Computed values

crystal & case & method & remark & net s spin on the atom (in its PAW sphere) [electrons] & net p spin on the atom (in its PAW sphere) [electrons] & net d spin on the atom (in its PAW sphere) [electrons] \\
\hline
low-density a-InGaZnO4 (ρ = 5.24 g/cm³) & In atom (neighbours O at 2.01, 2.03, 2.05 and 2.12 Å; nearest metal In at 3.07 Å; 2.57 Å from the defect) at an O vacancy with one H 3.9 Å away (charge 0; as H on metal; the missing O was bonded to 1 In, 2 Ga and 1 Zn; the metals nearest to the vacant site are In at 2.0 Å, Zn at 2.3 Å, Zn at 2.4 Å, In at 2.6 Å and Zn at 3.5 Å) & r2SCAN & a learned potential made the glass; it may ionize in a larger cell; this form is never the stable one in HSE06 & 0.014 & 0.004 & 0.001 \\